Calculated properties

[rev-vdW-DF2] intermetallic MoFe₂Ni₅ (No. 139) (remark: doubtful: it includes the strain energy of another functional's geometry): formation energy = 0.0 eV per atom
[rev-vdW-DF2] ordered MoSe₀.₂₅Te₁.₇₅ (No. 6): formation energy = -0.3 eV per atom
[DFT-r2SCAN] intermetallic Co₂Pd₅Cu (No. 139): density = 10.66 g/cm³, mean distance to the nearest neighbour = 2.683 Å, lattice constant a = 5.465 Å, lattice constant c = 7.447 Å, mean distance from the Co site to its 12 nearest neighbours = 2.699 Å
[WC] anatase TiO₂ (No. 141), under biaxial strain of -1% in the (001) plane: calculated band gap = 2.2 eV; vs lab value: unstrained TiO2 (anatase, I41/amd): band gap 3.2 eV (bulk)
[DFT-PBEsol] Ga₂Al₄N₃As₃ (No. 156), uniaxial strain ∥ [11̄00]: +0.8%: calculated band gap = 0.0 eV
[PET-OMat-S (machine-learned potential)] rhenium molybdenum selenide (ReMoSe₄) (No. 65) (remark: doubtful: it relaxed to a cell whose proportions differ from the given one's by over 8%; without LO-TO splitting): highest zone-center phonon = 258 cm⁻¹
[r2SCAN+D3(BJ)] Se (No. 20), uniaxial [100] strain of +1%, laterally clamped (remark: doubtful: it relaxed to a cell whose proportions differ from the given one's by over 8%): calculated band gap = 1.5 eV; vs lab value: unstrained Se (hexagonal tellurium structure): band gap 1.8 eV (298 K)
[vdW-DF-C09] intermetallic Y₄CuAg₂In (No. 166): density of states within about 0.2 eV of the Fermi level = 0.783 states/eV per atom
[HISS] yttrium scandium niobium carbide (YScNb₃C₄) (No. 8), under biaxial strain of -2.4% in the (001) plane: density of states within about 0.2 eV of the Fermi level = 0.217 states/eV per atom
[r2SCAN+rVV10] OsTe₂Br₁₂ (No. 12): calculated band gap = 0.2 eV
[CAM-B3LYP] AlVCl4I2 (C2/m): magnetic moment = 0.2 μB per atom
[DFT-PBEsol] Ca3Ti2O7 (Cmc21), -0.75% biaxial strain in the (001) plane: volume = 12 Å³ per atom
[DFT-r2SCAN] Cd2Pb2Sb3P (C2): density of states within about 0.2 eV of the Fermi level = 0.061 states/eV per atom
[DFT-PBEsol] hafnium scandium nitride (Hf₂ScN) (No. 194): bulk modulus = 126 GPa
[SevenNet-0 (machine-learned potential)] intermetallic NbIrCo₂ (No. 38): bulk modulus = 217 GPa
[DFT-HSE06] PtCo4Ni3 (P3m1): volume = 12 Å³ per atom